First-principles data

When monoclinic La2AlGe2 (C2/c) is calculated with r²SCAN, the magnetization M is 0.13 μB/atom.

When rhombohedral SrTi(BO3)2 (R-3) is calculated with r²SCAN, the elastic shear modulus is 54 GPa and the E is 141 GPa.

We ran r2SCAN+rVV10 on tetragonal FeIr4 (I4/m) and found that its magnetization M is 0.00 μB/atom.

When trigonal Sn2As2Te5 (P-3m1) is calculated with HSE06, the calculated smallest direct band-gap energy Eg,dir is 0.30 eV and the calculated Eg^SOC is 0.11 eV.

We ran r²SCAN on tetragonal Sc2AsSe (I41/amd) and found that its formation energy is -1.76 eV atom⁻¹.

We ran r²SCAN on orthorhombic LaCo3Si2 (Imma) and found that its compression modulus is 164 GPa.

When tetragonal LiCu2SbS4 (I-42m) is calculated with r²SCAN, the elastic shear modulus is 24 GPa and the E is 63 GPa.

When Mg5MnRh6 (Cmmm) is calculated with r²SCAN, the volume is 14.5 Å3/atom.

When tetragonal RaSr3Ti4O12 (I4mm) is calculated with r2SCAN+rVV10, the mass density is 5.92 g/cm³, the ΔE vs. competing phases is 14 meV atom⁻¹ and the cohesive energy of the solid is 6.54 eV atom⁻¹.

We ran r²SCAN on rhombohedral Mg17Zn9NiO27 (R3m) and found that its compression modulus is 177 GPa.

We ran r2SCAN+rVV10 on tetragonal Sc4TiN5 (I4/mmm) and found that its elastic shear modulus is 181 GPa and its E is 430 GPa.

When rhombohedral SbSiTe3 (R-3) is calculated with r2SCAN+rVV10, the compression modulus is 25 GPa.

When hexagonal Cu3Si (P63/mmc) is calculated with PBEsol, the elastic shear modulus is 60 GPa and the E is 161 GPa.

We ran RPBE on the (001) surface of Pd5SnSi (P4/mmm) (remark: on the Pd side of (001), nearest to Pd) and found that its Ea(H2S(g) dissociative adsorption, RPBE) is 0.02 eV, its RPBE activation energy for H2S* dissociation is 0.28 eV, its transition-state energy ETS for dissociative adsorption of H2S with the RPBE functional is 0.02 eV and its RPBE energy of H2S fragments coadsorbed on neighboring sites is -0.75 eV.

We ran HSE06 on stannite Cu2CdSnTe4 and found that its calculated energy band gap is 0.74 eV.

When monoclinic Zn15TcO16 (Cm) is calculated with r²SCAN, the formation energy is -1.52 eV atom⁻¹.

When orthorhombic CsSmZnTe3 (Cmcm) is calculated with derived from HSE06, and from the study of doping limits (r2SCAN+rVV10, against HSE06's band edges), the energy difference between the n-type and p-type doping limits is 2.02 eV.

When tetragonal ordered Mg0.2Hg0.4Cd0.4Se (I-4m2) is calculated with r2SCAN+rVV10, the magnetization M is 0.00 μB/atom.

We ran band alignment in G0W0 (on r2SCAN's bands) on the (20-1) monoclinic BiIn3S6 surface (P21/m) and found that its E_vac − E_VBM (G0W0, lowest-energy surface) is 6.57 eV and its electron affinity from one-shot GW is 4.12 eV.

We ran r2SCAN+rVV10 on tetragonal Ag2HgGeTe4 (I-4) and found that its elastic shear modulus is 14 GPa and its E is 37 GPa.

We ran r2SCAN+U ΔSCF, scaled to measurement on orthorhombic LiSrBS3 (Pnma) and found that its predicted lowest Ce³⁺ 4f → 5d excitation energy is 2.89 eV.

When the (310) surface of MnRh2O4 (Fd-3m) is calculated with r2SCAN+U+rVV10, the surface energy per unit area is 2.05 J/m².

We ran r²SCAN on the F_i defect in cubic Y3AlN (Pm-3m) and found that its binding energy for single-F insertion is 4.02 eV, its volume change on inserting one F atom is 5.7 Å3 and its net cell magnetic moment change ΔM for one added F atom is 0.00 μ_B.

We ran r2SCANh on tetragonal BiCuOTe (P4/nmm) and found that its volume is 19.4 Å3/atom.

We ran r²SCAN on triclinic La7ScNb24O72 (P1) and found that its magnetization M is 0.00 μB/atom.

When Cs6SBr4 (R-3c) is calculated with r2SCAN+rVV10, the compression modulus is 11 GPa.

When cubic Mg6Ni16Si7 (Fm-3m) is calculated with r2SCAN+rVV10, the elongation of the equilibrium crystal shape is 1, the flatness of the Wulff construction is 1, the area-averaged γ of the equilibrium crystal shape (ECS) is 2.19 J/m², the E_f of a 5 nm nanoparticle is -0.330 eV atom⁻¹ and the sphericity (Wulff construction) is 0.97.

We ran the study of doping limits (r2SCAN, against HSE06's band edges) on orthorhombic AgZnInTe3 (C2221) and found that its E_pin(p-type) − E_VBM is 0.19 eV, its n-type pinning energy below the CBM is 0.24 eV and its doping limit (lesser of n-type and p-type) is 0.19 eV.

When ScIr7 (Fm-3m) is calculated with r²SCAN, the magnetization M is 0.00 μB/atom.

When orthorhombic Ca3Co2O7 (Cmc21) is calculated with r²SCAN, the maximum magnetic moment on an individual atom is 0.87 μ_B, the magnetic polarization J is 0.00 T and the energetic preference for ferromagnetism over the lowest-lying alternative ordering is -6 meV per magnetic atom.

When tetragonal InSn3Te4 (P4/mmm) is calculated with r2SCAN+rVV10, the elastic shear modulus is 25 GPa and the E is 64 GPa.

We ran r2SCAN+rVV10 on CuAl3As2Se2 (P-4m2) and found that its elastic shear modulus is 37 GPa and its E is 95 GPa.